Calculated properties

## VAsO$_5$ (Pmn2$_1$), -0.75% biaxial strain in the (001) plane
PBE+D3(BJ) results
longest O bond length in the first coordination shell: 2.025 angstrom
ε$_⊥$ (normal to the (001) plane): 0.694 %

## W2MoO9 (Cmmm)
DFT (PBEsol) results
longest O bond length in the first coordination shell: 1.900 angstrom